We ran G0W0@ωB97X-D3(BJ)//ωB97X-D3(BJ) on gaseous Rh(acac)(cod) (name: (acetylacetonato)(1,5-cyclooctadiene)rhodium) (remark: not checked against measurements) and found that its binding energy of occupied level 31 (counted from the highest, with levels of like energy grouped) is 19.4 eV, its binding energy of occupied level 32 (counted from the highest, with levels of like energy grouped) is 21.3 eV, its binding energy of occupied level 33 (counted from the highest, with levels of like energy grouped) is 22.2 eV, its binding energy of occupied level 34 (counted from the highest, with levels of like energy grouped) is 23.9 eV, its binding energy of occupied level 35 (counted from the highest, with levels of like energy grouped) is 24.3 eV and its binding energy of occupied level 36 (counted from the highest, with levels of like energy grouped) is 24.3 eV.

We ran G0W0@ωB97X-D3(BJ)//ωB97X-D3(BJ) on gaseous Co(acac)(C2H4) (name: (acetylacetonato)(ethylene)cobalt) (remark: not checked against measurements) and found that its binding energy of occupied level 31 (counted from the highest, with levels of like energy grouped) is 15.0 eV, its binding energy of occupied level 32 (counted from the highest, with levels of like energy grouped) is 16.0 eV, its binding energy of occupied level 33 (counted from the highest, with levels of like energy grouped) is 16.0 eV, its binding energy of occupied level 34 (counted from the highest, with levels of like energy grouped) is 16.2 eV, its binding energy of occupied level 35 (counted from the highest, with levels of like energy grouped) is 17.4 eV and its binding energy of occupied level 36 (counted from the highest, with levels of like energy grouped) is 19.1 eV.